| Formula | Space group | Case | Method | Remark | Result |
|---|---|---|---|---|---|
| CoNiCu3Al5 | P4mm | (110) surface, 8.2 Å film | HSE06 | - | net magnetic moment 0.13 μB/atom |
| NiPt2HfSi4 | No. 6 | aluminum dopant on a silicon site (Al_{Si}) (next to 2 Ni), 1-in-16 replacement | vdW-DF2 | doubtful: it includes the strain energy of another functional's geometry | substitution energy -0.83 eV |
| GaZn2CuSr | No. 44 | - | PBEsol | without LO-TO splitting | highest zone-center phonon frequency 194 cm-1 |
| BiAgLa2 | No. 123 | neutral interstitial lanthanum (La_{i}), pure-element reservoirs, 32-atom supercell | r2SCAN+SOC | doubtful: it includes the strain energy of another functional's geometry | formation energy 1.93 eV |
| 4H-SiC | - | rhodium dopant on a silicon site (Rh_{Si}) (site 2 of 2), 1-in-16 replacement | PBEsol | - | substitution energy 4.15 eV |
| Bi2MgCa | No. 129 | - | PBEsol | - | volume 28.7 Å³/atom |
| AuPtTi(110) | No. 107 | slab thickness = 7.1 Å | LDA | - | work function 4.76 eV |
| BiAuCaSe3(010) | No. 11 | slab thickness = 4.0 Å | r2SCAN | - | electron affinity 3.99 eV |